tetragonal ruthenium dioxide (space group P4$_{2}$/mnm), one P atom captured by the O monovacancy, P adjacent to 3 O, host Ru shifted off the regular sites, incl. vacancy formation, μ_P from P2(g), μ_O from pure O / r2SCAN+rVV10 on rescaled r2SCAN geometries (remark: not checked against measurements; run without spin, though r2SCAN would give the crystal moments) / dissolution energy neglecting zero-point vibrations 0.78 eV / solution energy including r2SCAN zero-point energy 0.87 eV
thermal ALD of PtSi on Si-terminated PtSi(011) (axes b < a < c) from Pt(CH3)2(cod), then Si2Cl6, then H2, doses: 10 Pa for 2 s then 100 Pa for 10 s then 100 Pa for 10 s, with 5 s purges, cod: 1,5-cyclooctadiene / a mean-field microkinetic model on optB88-vdW//rev-vdW-DF2 (worse than guessing on published processes) (remark: this model missed its lab check; growth from the precursor alone may be false; the model has no sink for the precursor's carbon, so any that stays limits growth; some by-products' volatility is assumed; no growth of PtSi; that may be false, as this functional puts deposition too far uphill) / net Pt gain per ALD cycle at a substrate temperature of 200 °C 0.00 atoms/nm² / net Si gain per ALD cycle at a substrate temperature of 200 °C 0.00 atoms/nm²
transition state of the gas-phase oxidative addition Mo(EtCp)2 + CH4 → MoH(EtCp)2(CH3), via the spin-singlet route / ωB97X-D3(BJ) / absolute value of the imaginary frequency 843 cm⁻¹ / total Hirshfeld charge of the reactant 1 fragment 0.07 e
a-InZnO (In:Zn = 2:1), O atom (neighbours Zn at 2.12 Å (which has 4 O), In at 2.12 Å (6 O), In at 2.19 Å (6 O), In at 2.30 Å (6 O)), defect-free, melt-quenched sample 6 / r2SCAN ΔSCF (remark: not checked against measurements; a learned potential made the glass) / O 1s core-level binding energy shift relative to the O average in the defect-free film -0.26 eV
clean ($\bar{1}$11) surface of ZrO$_{2}$ in the monoclinic phase, band of the C-H stretch of CH3 bonded to N (the lower in wavenumber of 2 such; one mode per cell) at the reacting site after the step SiMe3(NMe2) → SiMe3* + NMe2*, simulation cell of 1.3 nm² / DFT-PBEsol (remark: such values missed their lab check in r2SCAN+rVV10; the product may have lower forms) / wave number (harmonic) 2655 cm⁻¹
gaseous SiH3CH2SiH2Me, name: 1,3-disilabutane / binary-encounter-Bethe (BEB) theory on G0W0 levels//ωB97X-D3(BJ) (remark: this method missed its lab check) / total electron-impact ionization cross section at the peak 14.8 Å²
gaseous BH2F, name: fluoroborane / binary-encounter-Bethe (BEB) theory on G0W0 levels//ωB97X-D3(BJ) (remark: this method missed its lab check) / total electron-impact ionization cross section at the peak 3.55 Å²
cubic barium fluoride (space group Fm$\bar{3}$m), fluorite phase, (111)[11$\bar{2}$] shear deformation with the remaining strain components free to relax / DFT-r2SCAN (remark: past the peak, where the crystal may have given way; past the first instability in r2SCAN) / bond length d of the most stretched F–F pair at a shear strain of 35.9% 3.791 Å
O interstitial near the interface of noncrystalline SiO$_{2}$ on noncrystalline InGaZnO$_{4}$ (model 2), 6.3 Å into the amorphous InGaZnO4 from interface 2, bonded to 1 Ga + 1 In + 1 Zn at charge +2, bonded to 1 Ga + 1 In + 1 Zn at charge -2 / DFT-HSE06 (remark: one site in one model; the glass itself may hold the carrier; the defect moves or rebonds away from this site; not converged with the cell's size; its depth differs with its charge; this method missed its lab check) / thermodynamic charge-state transition energy (0/-2) measured from the valence band top of amorphous InGaZnO$_{4}$ 1.73 eV / thermodynamic transition level (0/-2), energy below the conduction band minimum of amorphous InGaZnO$_{4}$ 0.89 eV / thermodynamic charge-state transition energy (0/-2) measured from the valence band top of amorphous SiO$_{2}$ 2.49 eV / thermodynamic transition level (0/-2), energy below the conduction band minimum of amorphous SiO$_{2}$ 4.99 eV
third transition state in the aqueous cleavage of the Si-O bond of SiF3-OAl(OH)2(H2O) (a cluster model of a silicate of Al) by HF, 3 further explicit waters, etchant at 1 mol/L, associative path; at this point: Si-O forms / ωB97M-V/SMD//B3LYP-D4 / bond order (Wiberg) of the Si–O linkage to the departing fragment 0.55 / IAO partial charge of the central Si 2.07 e / leaving-oxygen IAO charge -0.83 e / Wiberg bond order of the Si–O bond being formed 0.04
entrance-channel complex for gas-phase formation of Pt(GeH₂Cl)Cl(CO)₂ from PtCl₂(CO)₂ and GeH₂ by insertion, singlet / PBE0-D3(BJ)//ωB97X-D3(BJ) (remark: not checked against measurements) / ΔH(298 K) relative to separated reactants -73.0 kJ/mol
interstitial hydrogen close to the interface between pseudomorphic In$_{0.5}$Ga$_{0.5}$P and GaAs(001), 0.4 Å from interface 1 on the GaAs side, binds 1 P when charged +1 and 1 Ga when charged -1 / DFT-r2SCAN (remark: one site in one model; its depth differs with its charge; the same calculation in HSE06 missed its lab check) / Hubbard U of the defect level, U_eff, with q = 0 as the middle charge state -0.63 eV
BN (space group F-43m), Mg on B's site next to interstitial H, charge -1, spin 1/2, about C3v symmetry, nucleus: N with 3 B at 1.50 to 1.51 Å and 1 Mg at 1.85 Å, 2.0 Å from the atom with the most spin, mean of 3 alike / r2SCAN on HSE06 geometries (remark: this charge is never the stable one) / ¹⁴N nuclear quadrupole coupling constant -3.38 MHz / net spin within the atom's Voronoi cell 0.049 electrons
cubic titanium carbide (space group Fm$\bar{3}$m), interstitial chromium atom / optB86b-vdW on r2SCAN geometries (remark: not checked against measurements) / Cr defect formation energy (reference: elemental bulk Cr) 6.59 eV
silicon vacancy close to the Si(001)/Al$_{2}$O$_{3}$ interface, 8.6 Å into the Si from interface 2, the lower (001) face of Si against Al2O3, at a site bonded to 4 Si / HISS (remark: one site in one model; a nearby site is lower; a lower state of another sort isn't counted; a broken-symmetry spin state; the same calculation in HSE06 missed its lab check) / Hubbard U of the defect level, U_eff, with q = +1 as the middle charge state 0.40 eV
perovskite-phase SrTiO$_{3}$ with Bi occupying 2 of the Sr sites and Sc occupying 2 of the Ti sites in 8 formula units, single SQS cell, no applied stress, Cc space group / DD-PBE0 on r2SCAN+rVV10 geometries (remark: not checked against measurements) / theoretical VBM–CBM gap 3.97 eV
gaseous HfCl3(O2CH), name: trichloro(formato)hafnium / G0W0@ωB97X-D3(BJ)//ωB97X-D3(BJ) (remark: not checked against measurements) / ionisation energy of occupied level 1, counted from the highest, degenerate levels grouped 11.8 eV / ionisation energy of occupied level 2, counted from the highest, degenerate levels grouped 12.2 eV / ionisation energy of occupied level 3, counted from the highest, degenerate levels grouped 12.6 eV / ionisation energy of occupied level 4, counted from the highest, degenerate levels grouped 12.6 eV / ionisation energy of occupied level 5, counted from the highest, degenerate levels grouped 12.8 eV / ionisation energy of occupied level 6, counted from the highest, degenerate levels grouped 13.0 eV
one N atom on free-standing monolayer 1H-WS$_{2}$ with a double S vacancy spanning both faces at minimum separation / transition-state theory on HSE06-D3(BJ) on r2SCAN+rVV10 geometries (remark: not checked against measurements; bonds of the sheet break open; only between two bound sites, not for getting free; leaving the opening costs more; rough, by a factor of ten or more; no tunnelling) / base-10 logarithm of the through-sheet barrier-crossing rate in s⁻¹ (from the landing position, 25 °C) 7.6 / base-10 logarithm of the through-sheet barrier-crossing rate in s⁻¹ (from the landing position, 400 °C) 10.7
clean AlSb(110), reaction H2O(g) → OH* + H* (dissociative adsorption; OH goes to the Al atom and H to the Sb atom) at two bonded surface atoms (bare Al and bare Sb), 1.61 nm² cell / r2SCAN+rVV10 (remark: not checked against measurements) / E$_{ads}$ before reaction (negative = bound) -1.25 eV / overall reaction energy, from the separated reactants to the product -0.96 eV
Al(C$_{2}$H$_{5}$)$_{3}$* → Al(C$_{2}$H$_{5}$)$_{2}$* + C$_{2}$H$_{5}$* on CH$_{2}$CHCH$_{2}$-precovered (2.2 nm⁻²) Al/Co-terminated CoAl(110), A = 0.91 nm² / optB88-vdW//rev-vdW-DF2 (remark: the same calculation in rev-vdW-DF2 missed its lab check on clean surfaces' barriers; no saddle, as the path falls straight to the products) / peak energy of the proposed reaction pathway with respect to the gaseous reactant -1.01 eV
cubic ordered AlSb$_{0.125}$As$_{0.875}$ (space group F$\bar{4}$3m), phosphorus atom occupying an aluminum lattice site, ordered alloy, 16e, local environment 3As+1Sb, average bond 2.49 Å / r2SCAN with HSE06 band edges / zero-phonon line (ZPL) for electron capture at q = +2 1.01 eV / reorganisation energy λ for electron capture by a centre of charge +2 0.24 eV / average phonon energy for electron capture in charge state +2 28 meV / Huang–Rhys factor S (lower bound, electron capture, q = +2) 8.7 / classical barrier for nonradiative electron capture in the +2 charge state 0.62 eV / free-to-bound emission linewidth at room temperature (electron capture in charge state +2) 0.27 eV
B-doped Au Σ5 (210)[001] symmetric tilt grain boundary (fcc), one solute per 0.76 nm² of boundary area / DFT-PBEsol (remark: the same calculation in r2SCAN missed its lab check) / E$_{seg}$,min (from a bulk Au interstitial site, negative if bound) -0.82 eV
hydroxylated α-Al$_{2}$O$_{3}$(0001) with a bridging OH density of 15.3 nm⁻², band of the bend of OH bonded to two Al and Zn (mixed with the bend of OH bonded to two Al; the highest in wavenumber of 3 such; one mode per cell) at the reacting site after the step O-SiMe3* + ZnEt2 → O-ZnEt* + SiMe3Et (earlier: SiMe3(NMe2) binds at O-H and loses NMe2 as HNMe2), simulation cell of 1.4 nm² / DFT-PBEsol (remark: such values missed their lab check in r2SCAN+rVV10; another conformer than in r2SCAN+rVV10; the product may have lower forms) / wave number (harmonic) 1105 cm⁻¹
bare InP(110), reaction AsH2C(CH3)3(g) → AsHC(CH3)3* + H* (dissociative adsorption; AsHC(CH3)3 goes to the In atom and H to the P atom) at two top atoms that face each other across a trough (bare In and bare P), simulation cell of area 1.47 nm² / RPBE//r2SCAN+rVV10 (remark: r2SCAN+rVV10 missed its lab check on barriers) / activation energy from the adsorbed state 0.42 eV / ΔE‡ relative to separated reactants 0.30 eV / ΔE‡_rev 0.31 eV
clean TiN(100), ordered monolayer of the alcohol C4H10O (R-OH → RO* + ½ H2, R = butyl), Γ = 4.48 molecules nm⁻², 2/cell / r2SCAN+rVV10 on rev-vdW-DF2 geometries (remark: this kind of calculation missed its lab check; such changes were mostly too negative) / work-function modification Δϕ due to the coating 0.47 eV
the gas-phase abstraction Co(tmeda)Cl2 + Cl → Co(CH3N(CH3)CH2CHN(CH3)CH3)Cl2 + HCl, tmeda: tetramethylethylenediamine / ωB97M-V on a saddle from the learned potential OrbMol-v2 (remark: not checked against measurements; DFT didn't confirm this saddle) / triplet-path TS energy relative to the isolated reactants (electronic, no ZPE) 14.9 kJ/mol
3C-silicon carbide, interstitial cobalt atom, q = -1 / PBEsol (partly with r2SCAN force constants) + T-matrix (remark: not checked against measurements; the defect's scattering is probably a little low; a charged defect's resonance can depend on the cell's size) / lowest resonant phonon-scattering frequency, sharp or broad, from the scattering phase shifts 5.7 THz
W (space group Im-3m), V on W's site at the ⟨100⟩ edge dislocation, Burgers vector ⟨100⟩, line along ⟨011⟩, glide plane (011), one defect per 8.9 Å of line / RPBE on PBEsol geometries (remark: the same calculation in r2SCAN missed its lab check) / binding energy to the dislocation (positive = attractive) 0.55 eV
diamond cubic silicon, sulfur substitutional complexed with a platinum substitutional, charge 0, spin 1, about C3v symmetry, nucleus: Si with 1 Pt at 2.32 Å and 3 Si at 2.34 to 2.36 Å, 2.32 Å from the atom with the most spin, mean of 3 alike / DD-PBE0 on HSE06 geometries (remark: the ground state is unsure; sensitive to the k-mesh) / net spin within the atom's Voronoi cell 0.188 electrons
bare Ge(100), with buckled dimers (p(2×2)), Cl atom (bonded to Si; Cl-Si 2.04 Å; one of 4 alike) of intact adsorbed Si2Cl6, coverage 0.78 per nm² / r2SCAN on r2SCAN+rVV10 geometries (remark: at best metastable, as a reacted form is lower) / Bader charge on Cl in the ground state -0.73 e / Bader charge of Cl with the core hole (hole charge included) 0.01 e / Bader electrons gained by the adsorbate upon core-hole creation (overestimates the charge transfer) 0.37 / highest minus lowest initial-state Cl 2p3/2 core-level shift (CLS) among like atoms 0.36 eV
a-GaZnO (Ga:Zn = 5:1), Ga atom (bonded to 4 O; 3.57 Å from the defect) at interstitial H (charge -1; as H on metal; nearest metals Ga at 1.7 Å, Ga at 1.8 Å, Ga at 2.8 Å, Ga at 3.0 Å and Ga at 3.6 Å) / DFT-r2SCAN (remark: not checked against measurements; a learned potential made the glass; usually not the lowest form at this charge; includes a lasting rearrangement of the glass; without the cell's charged background, about 0.2 eV higher per unit of positive charge; with the core hole its sign may differ) / Ga 1s binding energy shift in the initial-state approximation, relative to the Ga mean in the pristine film -0.24 eV / initial-state Ga 1s core-level binding energy shift relative to the same atom in the defect-free structure 0.00 eV
atomic I adsorbed on Rh(111) precovered with 1.9 (EtCp) per nm², 1.57 nm² cell / rev-vdW-DF2 (remark: this method missed its lab check on clean surfaces; the clean surface's cell may differ in width) / shift in adsorption energy vs. the clean surface (positive if weaker) 0.10 eV